Calculated properties

formula, theory, remark, result
amorphous In46Sn31Si17Ge6 oxide, r²SCAN with HSE06's shift, a learned potential made the glass, calculated Tauc bandgap Eg 2.63 eV; refractive index (633 nm) 1.954
a-Al2O3-SiO2-TiO2 (molar ratio 49.3:25.4:25.4), r²SCAN with HSE06's shift, a learned potential made the glass, calculated Tauc bandgap Eg 4.52 eV; refractive index (633 nm) 1.766
"a-HfO2-SiO2 (33 mol% SiO2, balance HfO2)", r²SCAN with HSE06's shift, a learned potential made the glass, calculated Tauc bandgap Eg 5.76 eV; refractive index (633 nm) 1.886
amorphous Zr42Al23Hf18Si17 oxide, r²SCAN with HSE06's shift, a learned potential made the glass, calculated Tauc bandgap Eg 5.46 eV; refractive index (633 nm) 1.962
a-GeO2-SiO2-TiO2-Bi2O3 (molar ratio 66:21.6:9.3:3.1), r²SCAN with HSE06's shift, a learned potential made the glass, calculated Tauc bandgap Eg 5.05 eV; refractive index (633 nm) 1.658
amorphous WO3/Nb2O5-doped TeO2 (5.2 mol% WO3 and 3.6 mol% Nb2O5), r²SCAN with HSE06's shift, a learned potential made the glass, calculated Tauc bandgap Eg 3.56 eV; refractive index (633 nm) 2.179
amorphous Ge34As30Te36, r²SCAN with HSE06's shift, "a learned potential made the glass; this method failed a lab check: Tauc gap, between like materials", calculated Tauc bandgap Eg 0.560 eV
amorphous Si63B29Al8 oxynitride with 63% N, r²SCAN with HSE06's shift, a learned potential made the glass, calculated Tauc bandgap Eg 4.71 eV; refractive index (633 nm) 1.831
amorphous Si62Al38 oxide, r²SCAN with HSE06's shift, a learned potential made the glass, calculated Tauc bandgap Eg 6.59 eV; refractive index (633 nm) 1.504
a-Si0.52Al0.34B0.14O1.63N0.09, r²SCAN with HSE06's shift, a learned potential made the glass, calculated Tauc bandgap Eg 6.61 eV; refractive index (633 nm) 1.534
amorphous Al54Si46 oxynitride with 19% N, r²SCAN with HSE06's shift, a learned potential made the glass, calculated Tauc bandgap Eg 5.54 eV; refractive index (633 nm) 1.676
a-HfO2-BaO (molar ratio 68:32), r²SCAN with HSE06's shift, a learned potential made the glass, calculated Tauc bandgap Eg 5.36 eV; refractive index (633 nm) 1.977
amorphous In83W11Sn6 oxide, r²SCAN with HSE06's shift, a learned potential made the glass, calculated Tauc bandgap Eg 2.76 eV; refractive index (633 nm) 2.123
amorphous Si41B28Y16Al15 oxide, r²SCAN with HSE06's shift, a learned potential made the glass, calculated Tauc bandgap Eg 6.80 eV; refractive index (633 nm) 1.605
amorphous Sb44Se39Te17, r²SCAN with HSE06's shift, "a learned potential made the glass; this method failed a lab check: Tauc gap, between like materials", calculated Tauc bandgap Eg 0.960 eV
amorphous As6Se94, r²SCAN with HSE06's shift, "a learned potential made the glass; this method failed a lab check: Tauc gap, between like materials", calculated Tauc bandgap Eg 1.45 eV
a-Ta2O5-HfO2-Sc2O3 (molar ratio 55.7:36.1:8.2), r²SCAN with HSE06's shift, a learned potential made the glass, calculated Tauc bandgap Eg 4.69 eV; refractive index (633 nm) 2.135
amorphous Ti67Ta28Pb5 oxide, r²SCAN with HSE06's shift, a learned potential made the glass, calculated Tauc bandgap Eg 4.08 eV; refractive index (633 nm) 2.315
a-TiO2-BaO-Nb2O5 (molar ratio 53:38.9:8.1), r²SCAN with HSE06's shift, a learned potential made the glass, calculated Tauc bandgap Eg 4.33 eV; refractive index (633 nm) 2.054
amorphous SrO/ZrO2-doped TiO2 (13 mol% SrO and 7 mol% ZrO2), r²SCAN with HSE06's shift, a learned potential made the glass, calculated Tauc bandgap Eg 4.09 eV; refractive index (633 nm) 2.292
a-Al2O3-ZrO2-HfO2 (molar ratio 49.3:37.3:13.4), r²SCAN with HSE06's shift, a learned potential made the glass, calculated Tauc bandgap Eg 5.58 eV; refractive index (633 nm) 1.887
a-Te48Ge34Se12Sb6, r²SCAN with HSE06's shift, "a learned potential made the glass; this method failed a lab check: Tauc gap, between like materials", calculated Tauc bandgap Eg 0.509 eV
amorphous In15Ge13Te72, r²SCAN with HSE06's shift, "a learned potential made the glass; this method failed a lab check: Tauc gap, between like materials", calculated Tauc bandgap Eg 0.552 eV
a-Al2O3-Y2O3-SiO2 (molar ratio 61.8:20:18.2), r²SCAN with HSE06's shift, a learned potential made the glass, calculated Tauc bandgap Eg 5.94 eV; refractive index (633 nm) 1.714